Ir on In's site in bixbyite In2O3 [Ia-3] (charge +2, spin 1, on the In site with 6 O at a mean 2.18 Å, about Ci symmetry, nucleus: In with 6 O at 2.10 to 2.37 Å, 3.37 Å from the atom with the most spin, mean of 2 alike) was studied in hybrid DFT (HSE06), where its e²Qq/h of ¹¹⁵In equals -171 MHz, its asymmetry of the EFG tensor equals 0.65, its Voronoi spin population of the atom equals 0.009 electrons, its spin-up minus spin-down s occupation in the atom's PAW sphere equals 0.003 electrons, its PAW-sphere p spin population of the atom equals 0.005 electrons and its N_d↑ − N_d↓ in the atom's PAW sphere equals 0.003 electrons.